amorphous Si3N4 with 4.3 F and 4.3 NH per nm², band of the Si-F stretch of F bonded to Si (mixed with the Si-N stretch of NH bonded to two Si; motion of the slab's own bonds; the higher in wavenumber of 2 such; 2 modes per cell), slab model with a cell area of 1.2 nm²
functional: rev-vdW-DF2
remark: not checked against measurements; one small patch, and a learned potential made the glass
IR band intensity per simulation cell (electric field along the surface normal): 120 km/mol

amorphous SiO2 with 4.1 OH per nm², reaction O-H* + HfCl4 → O-HfCl3* + HCl at a full inhibitor layer of trimethoxy(propyl)silane (bound by Si(nPr)(OMe)3 + H* → SiC5H13O2* + CH4O; 2.8 per nm²), 1.45 nm² cell
functional: ωB97M-V//r2SCAN+rVV10
remark: not checked against measurements; one patch of a glass that a learned potential made; the separated products may be too high; the slab has a lower form
ΔEr for non-interacting reactants going to non-interacting products: 0.17 eV

bare Mo(110) versus methylated amorphous SiO2 (a model of SiOCH), with 2.8 Si-CH3 and 1.4 OH per nm², initial uptake of MoCl5 after the inhibitor pyridine (100 Pa; a full layer wherever it stays), precursor at 10 Pa
functional: transition-state theory on rev-vdW-DF2//r2SCAN+rVV10 (no better than guessing on published processes)
remark: this method missed its lab check on sticking probabilities; first steps on ideal surfaces, not a film's selectivity; one patch of a glass that a learned potential made; the slab may have a lower form; this approach missed its lab check on selectivity; uptake on Mo(110) may be too high
base-10 logarithm of the uptake rate on Mo(110) relative to SiOCH at 250 °C: 4.2

pseudomorphic Ta film on Rh(111)
functional: r2SCAN+rVV10
remark: this method missed its lab check on wetting; the slab's magnetism may be an artefact
energy per atom to add ML 1, referenced to strain-free bulk metal (negative if wetting): 0.24 eV
differential formation energy per atom of monolayer 2 (reference: unstrained bulk metal): 0.32 eV
differential formation energy per atom of monolayer 3 (reference: unstrained bulk metal): 0.55 eV
difference in surface energy between the 1 ML-covered and clean substrate, film atoms referenced to the bulk metal: 0.61 J m-2
monolayer binding energy per adatom, relative to atoms in vacuum, for the first ML (> 0 if bound): 8.07 eV
burial energy per atom of the first monolayer, below the substrate's top layer: -1.02 eV

a-InGaZnO4 with OH coverage of 6.9 nm⁻², O atom (in MoO2; bonded to Mo; accepting an H bond from O; one of 2 alike) of the adsorbed product of the step O-H* + O-MoO2Cl* → (O)2MoO2* + HCl (earlier: MoO2Cl2 binds at O-H and loses Cl as HCl), adsorbate coverage of 0.86 per nm²
functional: HSE06 ΔSCF on r2SCAN+rVV10 geometries
remark: not checked against measurements; one small patch, and a learned potential made the glass; the surface is metastable, as it has a lower form; the product may have lower forms
O 1s core-level shift (CLS) from the line of O bound to Mo in gas-phase MoO2Cl2: -3.06 eV

bare W(110), reaction [C7H5O]* + Hf(NMe2)4 → NMe2* + [C7H5O]Hf(NMe2)3* (Hf(NMe2)4 = tetrakis(dimethylamido)hafnium) at a full inhibitor layer of benzaldehyde (bound by benzaldehyde → C7H5O* + ½ H2; 2.0 per nm²), 1.48 nm² cell
functional: r2SCAN+rVV10
remark: not checked against measurements; an unconfirmed saddle
apparent barrier (transition state vs. separated reactants): -0.10 eV
activation energy Ea referenced to the adsorbed state: 0.86 eV

hexagonal Ru in No. 194, free-standing 0.7 nm thick (10-10) film, 6-atomic-layer film at 300 K, current flow parallel to [0001], two Ru-terminated surfaces with a first interlayer distance of 0.78 Å as cleaved, 8.7 N adatoms per nm² in an ordered array on the upper one
functional: PBEsol on rescaled r2SCAN geometries
remark: not checked against measurements; functionals differ widely on its moments
Sharvin conductance per unit width: 6.78 G₀/nm
ballistic conductance per unit area: 0.751 ×10¹⁵ S/m²
area-normalized ballistic conductance relative to bulk: 0.444
fraction of bulk conductivity at the same constant scattering time: 0.160
majority-spin ballistic conductance fraction G_maj/(G_maj + G_min): 56 %
ballistic conductance normalized to the clean-film value in the same crystallographic direction: 0.521

In-Ga-Zn oxide (amorphous, 1:2:1 metal atomic ratio), O atom (bonded to 3 Ga at 1.83 to 1.95 Å), sample 3, generated by quenching, no defect introduced
functional: r2SCAN
remark: such values missed their lab check; a learned potential made the glass
¹⁷O quadrupole coupling constant (C_Q): 6.93 MHz
η (EFG): 0.21

Cl-terminated Si(100)-(2×1) (one Cl per dimer atom), one impact of a neutral 5 eV Cl atom, incident along the normal, aimed at a point 0.1 Å from the highest Si atom, on a line that passes 0.75 Å from Cl 1.9 Å above the top and 0.10 Å from Si at the top, slab at 0 K, at the moment of the greatest force on the projectile
functional: PBEsol on r2SCAN geometries
remark: not checked against measurements; one trajectory, not a mean
system potential energy measured from that of the unperturbed target and the free projectile: 1.65 eV

SiClI_ads → SiI_ads + Cl_ads on silicon-terminated TaSi2(10-12)
functional: rev-vdW-DF2
length of the breaking Cl-Si bond in the transition state: 2.75 Å
ν_imag of the transition state (magnitude, slab frozen): 146 cm⁻¹
net Bader charge on the adsorbate in the activated complex: -0.59 e
zero-point energy correction to the forward activation energy: -0.01 eV

the gas-phase dissociation Ru(OAc) → Ru + OAc
functional: ωB97M-V//ωB97X-D3(BJ)
remark: not checked against measurements; an atom's spin-orbit lowering may be too small
BDE at 0 K: 3.92 eV

cubic NiAl in No. 221, free-standing 1.21 nm thick (110) film, 6-atomic-layer slab, ordered F adsorption on the top side at a coverage of 8.6 × 10¹⁴ atoms/cm², conduction along [001] at 300 K
functional: RPBE on rescaled r2SCAN geometries
remark: not checked against measurements
ballistic conductance per unit width for a Fermi level shift of -0.2 eV: 11.8 G₀/nm
ballistic conductance per unit width for a Fermi level shift of -0.1 eV: 12.8 G₀/nm
ballistic conductance per unit width for a Fermi level shift of +0.1 eV: 14.3 G₀/nm
ballistic conductance per unit width for a Fermi level shift of +0.2 eV: 13.9 G₀/nm